First-principles data

- dissociation of adsorbed cyclo[C(CHO)CHCHCHCH] into cyclo[C(CO)CHCHCHCH]* and H* on Ir(100): rev-vdW-DF2 C-H bond length in the transition state (breaking bond) 1.45 angstrom, magnitude of the imaginary frequency at the transition state in the rigid-slab approximation 708 1/cm, q_Bader(ads) at the TS -0.54 e, ZPVE correction to the forward barrier height -0.17 eV
- reaction Rh(C2H4)2(Cp)* → Rh(cyclo[CCHCHCHCH])(C2H4)2* + H* on Rh(211) precovered with 7.9 O per nm², 1.78 nm² surface supercell: rev-vdW-DF2 (remark: the barrier may be too high, as the path starts above the reactants' lowest state) C-H bond length in the transition state (breaking bond) 1.64 angstrom, magnitude of the imaginary frequency at the transition state in the rigid-slab approximation 658 1/cm, q_Bader(ads) at the TS 0.12 e, ZPVE correction to the forward barrier height -0.18 eV